DFT results

Crystal, System, Method, Remark, Result
clean copper (111) surface, "reaction [C6H6N]* + TiI4 → I* + [C6H6N]TiI3 at a full inhibitor layer of aniline (bound by aniline → C6H6N* + ½ H2; 5.4 per nm²), 1.48 nm² cell", r²SCAN+rVV10, "not checked against measurements; a lower path may exist; from a constrained structure, not a true saddle", apparent activation energy relative to the separated reactants 6.08 eV; activation barrier relative to the adsorbed state 6.55 eV
bare W(110), "reaction [C4H9S]* + Ta(NMe2)5 → NMe2* + [C4H9S]Ta(NMe2)4 (Ta(NMe2)5 = pentakis(dimethylamido)tantalum) at a full inhibitor layer of butanethiol (bound by BuSH → C4H9S* + ½ H2; 6.1 per nm²), 1.48 nm² cell", optB88-vdW//r²SCAN+rVV10, "not checked against measurements; a surface atom is drawn up, over an unknown barrier; an inhibitor lifts off the surface, over an unknown barrier; from a constrained structure, not a true saddle", apparent activation energy relative to the separated reactants 9.39 eV; activation barrier relative to the adsorbed state 10.13 eV
(0001)-oriented hexagonal La2O3 with a hydroxyl-terminated surface carrying 10.0 OH sites per nm², "reaction O-H* + Ru(EtCp)2 → O-Ru(EtCp)* + EtCpH (Ru(EtCp)2 = bis(ethylcyclopentadienyl)ruthenium) at a full inhibitor layer of aniline (bound by aniline + OH* → C6H6N* + H2O; 3.3 per nm²), 1.20 nm² cell", HSE06-D3(BJ)//r²SCAN+rVV10, "not checked against measurements; from a constrained structure, not a true saddle; the slab has a lower form; the surface has many forms, and lower ones may exist", "apparent activation energy relative to the separated reactants 5.10 eV; activation barrier relative to the adsorbed state 5.96 eV; inhibitor-induced shift in transition-state energy (inhibited minus uninhibited surface, each at its best site) 3.78 eV"
bare TiN(100), "reaction LaCp3 → C15H14La* + H* (by C-H scission, on the surface's metal atoms; LaCp3 = tris(cyclopentadienyl)lanthanum) at a full inhibitor layer of aniline (bound by aniline → C6H6N* + ½ H2; 4.5 per nm²), 1.78 nm² cell", optB88-vdW//r²SCAN+rVV10, not checked against measurements; other bonds change too, "apparent activation energy relative to the separated reactants 2.10 eV; inhibitor-induced shift in transition-state energy (inhibited minus uninhibited surface, each at its best site) 2.19 eV; reaction energy from the separated reactants to the adsorbed products 2.03 eV"
amorphous SiO2 with 4.1 OH/nm², "reaction O-[C3H9Si]* + Ru(EtCp)(NC4H4) → O-Ru(NC4H4)* + [C3H9Si]EtCp (Ru(EtCp)(NC4H4) = (ethylcyclopentadienyl)(pyrrolyl)ruthenium) at a full inhibitor layer of (dimethylamino)trimethylsilane (bound by SiMe3(NMe2) + H* → SiC3H9* + C2H7N; 2.8 per nm²), less one molecule per cell,, 1.45 nm² cell", rev-vdW-DF2//r²SCAN+rVV10, "not checked against measurements; a higher saddle may lie on the way; from a constrained structure, not a true saddle; one patch of a glass that a learned potential made; the slab has a lower form", apparent activation energy relative to the separated reactants 3.29 eV; activation barrier relative to the adsorbed state 3.93 eV
"hydroxylated monoclinic ZrO2(-111), with 4.5 bridging OH per nm²", "reaction MoCl5 → MoCl4* + Cl* at a full inhibitor layer of acetylacetone (enol) (bound by Hacac + OH* → C5H7O2* + H2O; 3.0 per nm²), 1.33 nm² cell", HSE06-D3(BJ)//r²SCAN+rVV10, "not checked against measurements; the inhibitors move aside, over an unknown barrier; the top may be a constrained point on the way into the layer", "apparent activation energy relative to the separated reactants 0.88 eV; inhibitor-induced shift in transition-state energy (inhibited minus uninhibited surface, each at its best site) 4.30 eV"
amorphous HfO2 with 6.7 OH/nm², "reaction O-H* + Y(MeCp)3 → O-Y(MeCp)2* + MeCpH (Y(MeCp)3 = tris(methylcyclopentadienyl)yttrium) at a full inhibitor layer of (dimethylamino)trimethylsilane (bound by SiMe3(NMe2) + H* → SiC3H9* + C2H7N; 2.5 per nm²), 1.19 nm² cell", optB88-vdW//r²SCAN+rVV10, "not checked against measurements; a surface atom is drawn up, over an unknown barrier; an unconfirmed saddle; one patch of a glass that a learned potential made", "apparent activation energy relative to the separated reactants 1.18 eV; activation barrier relative to the adsorbed state 2.39 eV; inhibitor-induced shift in transition-state energy (inhibited minus uninhibited surface, each at its best site) 2.32 eV"
(110) face of molybdenum with a half monolayer of atomic oxygen adsorbed in threefold hollow positions (2×1 periodicity), "reaction Ru(tmm)(CO)3 → RuC6H6O2* + CO* (Ru(tmm)(CO)3 = tricarbonyl(trimethylenemethane)ruthenium), 1.12 nm² cell", rev-vdW-DF2//r²SCAN+rVV10, r2SCAN+rVV10 missed its lab check on barriers, apparent activation energy relative to the separated reactants -0.22 eV
clean ruthenium (0001) surface, "reaction HfCl4 → HfCl3* + Cl* at a full inhibitor layer of 1,3-diisopropylimidazol-2-ylidene (bound by IiPr → C9H15N2* + ½ H2; 1.9 per nm²), less one molecule per cell,, 1.57 nm² cell", r²SCAN+rVV10, not checked against measurements, "apparent activation energy relative to the separated reactants -3.15 eV; activation barrier relative to the adsorbed state 0.12 eV; inhibitor-induced shift in transition-state energy (inhibited minus uninhibited surface, each at its best site) -0.33 eV; reaction energy from the separated reactants to the adsorbed products -3.23 eV"
"Co native oxide surface model: wurtzite CoO(0001), 5.7 OH/nm², all bridging", "reaction O-H* + HfCl4 → O-HfCl3* + HCl at a full inhibitor layer of (dimethylamino)trimethylsilane (bound by SiMe3(NMe2) + H* → SiC3H9* + C2H7N; 2.8 per nm²), 1.40 nm² cell", rev-vdW-DF2//r²SCAN+rVV10, "not checked against measurements; from a constrained structure, not a true saddle; the inhibitors move aside, over an unknown barrier; the top may be a constrained point on the way into the layer; this method nearly closes the oxide's gap", "apparent activation energy relative to the separated reactants 1.27 eV; inhibitor-induced shift in transition-state energy (inhibited minus uninhibited surface, each at its best site) 3.32 eV"
"model Ru native oxide: disordered RuO2 overlayer on Ru(0001), 3.8 OH per nm²", "reaction O-H* + Ru(chd)(CO)3 → O-Ru(CO)3(chd·H)* (Ru(chd)(CO)3 = tricarbonyl(1,3-cyclohexadiene)ruthenium), 1.57 nm² cell", RPBE//r²SCAN+rVV10, r2SCAN+rVV10 missed its lab check on barriers; its electronic state is in doubt; one patch of a glass that a learned potential made; other bonds change too, "apparent activation energy relative to the separated reactants 2.27 eV; largest on-path barrier, referenced to a local minimum along the path 1.63 eV"
H-terminated Si0.5Ge0.5(100)-(2×1) (one H per dimer atom), "reaction Ge-H* + MoF6 → Ge-F* + MoHF5, 1.22 nm² cell", rev-vdW-DF2//r²SCAN+rVV10, r2SCAN+rVV10 missed its lab check on barriers; a higher saddle may lie on the way; one random arrangement of the alloy; the path was followed in a higher electronic state, apparent activation energy relative to the separated reactants 0.42 eV
amorphous InGaZnO4 with 6.9 OH/nm², "reaction O-H* + MoF6 → O-MoF5* + HF (with that O pulled off the surface in the product's settled form), 1.16 nm² cell", rev-vdW-DF2//r²SCAN+rVV10, r2SCAN+rVV10 missed its lab check on barriers; one patch of a glass that a learned potential made; other bonds change too; the slab has a lower form, apparent activation energy relative to the separated reactants -0.77 eV